Crystal & Symmetry & Case & Functional & Remark & Result \\
\hline
Fr3Cu3As2 & R-3m & Te substituting for As, 1 in 8 & GGA-PBEsol & - & calculated maximum gap around the Fermi energy 0.914 eV; calculated HOMO-LUMO energy gap ΔEHL 0.000 eV \\
Ga3Al3P4As2 & Cm & neutral Al vacancy (next to 3 As and 1 P), 36-atom cell & r2SCAN meta-GGA & - & calculated maximum gap around the Fermi energy 1.413 eV; calculated HOMO-LUMO energy gap ΔEHL 0.000 eV \\
trigonal CV2 & P-3m1 & - & vdW-DF & - & density of states within about 0.4 eV of the Fermi energy 0.629 states/eV per atom \\
(100)-oriented tetragonal SrAu2ZnSn surface & I-4m2 & 11.0 Å thick film & r²SCAN+SOC & - & work function φ 3.88 eV \\
orthorhombic ordered In0.5Al0.5As0.75Sb0.25 & Amm2 & - & HSE06 hybrid DFT & - & E_f -0.40 eV per atom \\
(100)-oriented tetragonal BaPb2F5I surface & P4/nmm & 12.0 Å thick film & HISS & - & electron affinity 3.08 eV \\
BaSnS3 & Pnma & (010) surface, 7.9 Å film & GGA-PBEsol & - & ionization potential 5.35 eV \\
Ba2CuP2O8 & - & slab cut parallel to the (001) plane, with a thickness of about 13 Å & HSE06 hybrid DFT & not the ground state & largest single-site spin moment (m_max) 0.765 Bohr magnetons \\
orthorhombic PdSnS & Pca2_1 & Sn_Pd[0] center, pure-element reservoirs, 24-atom supercell & vdW-DF-cx & doubtful: it includes the strain energy of another functional's geometry & E_form 1.61 eV \\
hexagonal SrAuBi & P6_3/mmc & V_Sr[0] center, pure-element reservoirs, 24-atom supercell & rMS-RPBEl & - & E_form 3.15 eV \\
ZrNb2N3 & R32 & neutral C interstitial, 48-atom cell & r2SCAN meta-GGA & - & density of states within about 0.4 eV of the Fermi energy 0.318 states/eV per atom \\
tetragonal Mg5La4Y & P4/mmm & - & r2SCAN meta-GGA & - & E_f -0.12 eV per atom \\
(100)-oriented orthorhombic InGaBSb3 surface & Imm2 & 4.1 Å thick film & r2SCAN meta-GGA & - & ionization potential 4.46 eV \\
orthorhombic Rh6SnPb & Cmmm & - & r2SCAN meta-GGA & - & E_f -0.11 eV per atom \\
(100)-oriented tetragonal LaSnO surface & P4/nmm & 10.1 Å thick film & DFT-LDA & doubtful: it includes the strain energy of another functional's geometry & surface energy per unit area 0.83 J/m^2 \\
(100)-oriented monoclinic Zr2RhAu6 surface & C2/m & 12.0 Å thick film & r2SCAN meta-GGA & - & work function φ 4.45 eV \\
(001)-oriented orthorhombic Pd6AuIn5 surface & Immm & 20.5 Å thick film & r2SCAN meta-GGA & - & work function φ 4.53 eV \\
LaCuIn2 & - & slab cut parallel to the (001) plane, approximately 11 Å thick, indexed in the unit cell of the ordered structure & HSE06 hybrid DFT & - & density of states within about 0.2 eV of the Fermi energy 0.545 states/eV per atom \\
CdI2 & R-3m & sheet, 2 layers & DFT-LDA & - & ionization potential 6.34 eV \\
(010)-oriented monoclinic Ba2AlSiP surface & P2_1/m & 13.0 Å thick film & HSE06 hybrid DFT & - & calculated lowest direct band-gap energy E_dir 0.807 eV \\
tetragonal Ta3W2 & I4/mmm & H_i[0] center, 25-atom supercell & r2SCAN meta-GGA & - & max. displacement of host atoms 0.051 angstrom \\
YAu2 & I4/mmm & (001) surface, 4.5 Å film & vdW-DF3-opt2 & - & work function φ 4.76 eV \\
triclinic Cu3Ga3S2O4 & P-1 & - & GGA-PBEsol & - & electron band mass 0.32 mₑ \\
epsilon-FeSi-type nickel monosilicide & - & Bi_Si center, site fraction 1/16 & HSE06 hybrid DFT & - & substitution energy 3.04 eV \\
PrSF & P4/nmm & (100) surface, 3.9 Å film & PET-OMat-S+D3(BJ) (machine-learned potential) & - & surface energy per unit area 0.76 J/m^2 \\
Co2PtNi2 & - & slab cut parallel to the (001) plane, thickness ≈ 8 Å, indexed as {110} in the underlying tetragonal cell, Fe substituted for the outermost Co & HSE06 hybrid DFT & - & calculated Eg 0.00 eV \\
(100)-oriented tetragonal YRuSn3 surface & I4mm & 4.7 Å thick film & HSE06 hybrid DFT & doubtful: the cells may differ in a second way, such as a distortion that only some of them made, so their differences needn't come from the stated change & work function φ 4.24 eV \\
(0001)-oriented rhombohedral Ag6Al surface & R-3 & 7.0 Å thick film & EAM (force field) & - & surface energy per unit area 0.93 J/m^2 \\
(010)-oriented orthorhombic Au2Sn2Sb surface & Cmc2_1 & 12.6 Å thick film & HSE12s & - & calculated Eg 0.00 eV \\
Au8Cu4Bi & C2/m & Ag substituting for Au (14-fold site), 1 in 16 & r2SCAN meta-GGA & - & substitution energy -0.08 eV \\
tetragonal Ag4CuAuV2Te8 & I-4m2 & - & HSE06 hybrid DFT & doubtful: it includes the strain energy of another functional's geometry & energy relative to the composition-weighted average of Ag2CuVTe4 and Ag2AuVTe4 in their P-42m forms 1.029 meV atom⁻¹ \\
SrIn2SnO6 & R3 & Rb substituting for Sr, 1 in 4 & HSE06 hybrid DFT & - & calculated maximum gap around the Fermi energy 2.160 eV; calculated HOMO-LUMO energy gap ΔEHL 0.000 eV; net magnetic moment of the simulation cell (spin only) 1 Bohr magnetons; largest single-site spin moment (m_max) 0.154 Bohr magnetons \\